{"formula": "LaRh₂As₂", "sg": "P4/nmm", "xc": "r²SCAN", "mass density [g/cm³]": 8.81, "atomisation energy per atom [eV/atom]": 5.18, "D(E_F) [per eV per atom]": 0.52}
{"formula": "phosphoryl trifluoride", "sg": "R3m", "xc": "r2SCAN+D4", "mass density [g/cm³]": 2.20, "E_hull (compound itself excluded from the hull) [meV/atom]": 26, "experimental value": "POF3 (phase not stated): density 1.7 g/cm³ (at the melting point)"}
{"formula": "Pd₆BeIn₂", "sg": "P6̄2m", "xc": "r²SCAN", "mass density [g/cm³]": 10.54, "E_hull (compound itself excluded from the hull) [meV/atom]": 54, "atomisation energy per atom [eV/atom]": 4.18, "D(E_F) [per eV per atom]": 0.38}
{"formula": "KCu₂TaS₄", "sg": "Ama2", "xc": "r²SCAN", "mass density [g/cm³]": 4.17, "E_hull (compound itself excluded from the hull) [meV/atom]": -6, "atomisation energy per atom [eV/atom]": 4.56}